Simulation summary

According to r²SCAN (CP2K, on a learned potential's structure, mesh ang: 28, transmission mesh ang: 130), a Σ13(510) GB in Mo containing an interstitial C impurity in cavity 1 has a resistance-area product of 0.788 fΩ m². According to r²SCAN (CP2K, on a learned potential's structure, mesh ang: 28, transmission mesh ang: 130), the W Σ7(123) GB with interstitial O at site 1 has a resistance-area product of 1.419 fΩ m². At the r²SCAN (our DFT code, on a learned potential's structure, mesh ang: 28, transmission mesh ang: 130) level, a 2-fold supercell of the (10-11) ruthenium grain boundary with carbon occupying interstice 1 shows a resistance-area product of 0.534 fΩ m². At the r²SCAN (our DFT code, on a learned potential's structure) level, a Σ3(112) grain boundary in Cu with its roomy atom taken out shows a resistance-area product of 0.126 fΩ m². At the r²SCAN (our DFT code, on a learned potential's structure, mesh ang: 28, transmission mesh ang: 130) level, the Cu Σ5(210) STGB with S_Cu at the loose site shows a resistance-area product of 0.857 fΩ m². At the r²SCAN (our DFT code, on a learned potential's structure, lead ang: 30, mesh ang: 30, transmission mesh ang: 130) level, a Σ3(111) grain boundary in W with Cl in hole 3 shows a resistance-area product of 2.006 fΩ m². At the r²SCAN (our DFT code, on a learned potential's structure, lead ang: 30, mesh ang: 30, transmission mesh ang: 130) level, the W Σ3(111) GB with interstitial P at site 1 shows a resistance-area product of 1.645 fΩ m². According to r²SCAN (our DFT code, on a learned potential's structure), the Σ17(530) Mo GB with O_i (site 1) + O_i (site 3) has a resistance-area product of 1.361 fΩ m². At the r²SCAN (CP2K, on a learned potential's structure, mesh ang: 28, transmission mesh ang: 130) level, the Σ17(410) Cu GB with C_Cu at the tight site shows a resistance-area product of 0.5 fΩ m². At the r²SCAN (our DFT code, on a learned potential's structure, lead ang: 30, mesh ang: 28, transmission mesh ang: 130) level, a Σ11(113) grain boundary in Mo with S in hole 2 shows a resistance-area product of 1.030 fΩ m². According to LDA (SIESTA, on a learned potential's structure, single-ζ), a Σ13(320) GB in Cu containing an interstitial O impurity in cavity 1 has a resistance-area product of 0.796 fΩ m². At the r²SCAN (CP2K, on a learned potential's structure, mesh ang: 28, transmission mesh ang: 130) level, a Σ17(410) grain boundary in W with B in hole 1 shows a resistance-area product of 0.968 fΩ m². At the LDA (CP2K, on a learned potential's structure, mesh ang: 28, transmission mesh ang: 130) level, a Σ = 17 (334) boundary in molybdenum shows a resistance-area product of 0.676 fΩ m². At the LDA (CP2K, on a learned potential's structure, f shell: True) level, a Σ13(320) grain boundary in Rh with N for its tight atom shows a resistance-area product of 0.711 fΩ m². At the LDA (CP2K, unrelaxed, basis: double-ζ polarised, mesh ang: 24, reach ang: 12, transmission mesh ang: 90) level, a Σ5(210) grain boundary in iridium with carbon segregated to interstitial site 1 shows a resistance-area product of 0.537 fΩ m². According to LDA (CP2K, on a learned potential's structure), the Σ11(332) tungsten grain boundary co-doped with interstitial phosphorus (site 2) and interstitial oxygen (site 3) has a resistance-area product of 1.667 fΩ m².